DFT results

When PdPtRu2 (space group P4/mmm) is calculated with r2SCAN, the average DOS within approximately ±0.2 eV of the Fermi level is 1.481 states/eV per atom and the mean magnitude of the group velocity on the Fermi surface is 3.771 10⁵ m/s. When In3Sc2Y (space group P4/mmm) is calculated with optB86b-vdW, the average DOS within approximately ±0.2 eV of the Fermi level is 0.618 states/eV per atom. We ran r2SCAN on ScAgCuSi (space group F-43m) and found that its average DOS within approximately ±0.2 eV of the Fermi level is 0.279 states/eV per atom, its mean magnitude of the group velocity on the Fermi surface is 8.083 10⁵ m/s, its Drude plasma energy ħω_p averaged over directions is 5.633 eV and its direction-averaged resistivity scaling figure of merit (ρ0λ) is 12.76 10⁻¹⁶ Ω m². We ran r²SCAN+D3(BJ) on Hf3SSe2Te3 (space group P3m1) (-4.5% biaxial strain in the (0001) plane, other dimensions held) and found that its average DOS within approximately ±0.2 eV of the Fermi level is 0.242 states/eV per atom, its elastic strain energy is 44.47 meV/atom and its mean biaxial stress (tension positive) is -6.574 GPa. We ran LDA on delafossite CoPdO2 (space group R-3m) (biaxially strained by +2.4% in the (0001) plane, cell otherwise fixed) and found that its average DOS within approximately ±0.2 eV of the Fermi level is 0.184 states/eV per atom, its mean magnitude of the group velocity on the Fermi surface is 4.745 10⁵ m/s, its elastic strain energy is 16.41 meV/atom and its mean biaxial stress (tension positive) is 10.99 GPa. When Pt2Mo (space group I4/mmm) is calculated with PBEsol, the average DOS within approximately ±0.2 eV of the Fermi level is 0.734 states/eV per atom and the mean magnitude of the group velocity on the Fermi surface is 2.306 10⁵ m/s. When RhTa (space group P4/mmm) is calculated with PBEsol, the average DOS within approximately ±0.2 eV of the Fermi level is 0.737 states/eV per atom, the mean magnitude of the group velocity on the Fermi surface is 6.317 10⁵ m/s, the polycrystalline shear modulus in the Voigt-Reuss-Hill approximation is 93.75 GPa, the Young's modulus (Voigt–Reuss–Hill average) is 251.2 GPa, the elastic constant C11 is 430.1 GPa and the elastic constant C12 is 147.3 GPa. When FeVP (space group P63/mmc) is calculated with HSE06, the average DOS within approximately ±0.2 eV of the Fermi level is 0.458 states/eV per atom. When gamma′-Ni3Ti is calculated with PBEsol, the average DOS within approximately ±0.2 eV of the Fermi level is 0.494 states/eV per atom and the mean magnitude of the group velocity on the Fermi surface is 1.902 10⁵ m/s. When Na2ZnO2 (space group R-3m) (on the lattice of Na2NiO2) is calculated with vdW-DF-cx, the average DOS within approximately ±0.2 eV of the Fermi level is 0.611 states/eV per atom. When GaCa3O (space group Pm-3m) is calculated with PBEsol, the average DOS within approximately ±0.2 eV of the Fermi level is 0.756 states/eV per atom, the polycrystalline shear modulus in the Voigt-Reuss-Hill approximation is 21.01 GPa, the Young's modulus (Voigt–Reuss–Hill average) is 55.94 GPa, the elastic constant C11 is 62.69 GPa, the elastic constant C12 is 51.57 GPa and the elastic constant C44 is 46.68 GPa. When PtRu (space group P4/mmm) is calculated with v2-sregTM, the average DOS within approximately ±0.2 eV of the Fermi level is 1.406 states/eV per atom and the mean magnitude of the group velocity on the Fermi surface is 4.827 10⁵ m/s.